Simulation summary

| crystal | space group | theory | DOS within ~0.2 eV of EF [states/eV per atom] | Fermi-surface average of vF [10⁵ m/s] |
|---|---|---|---|---|
| Ba1 Ga1 Sr1 | F-43m | MS-B86bl | 1.303 | 2.303 |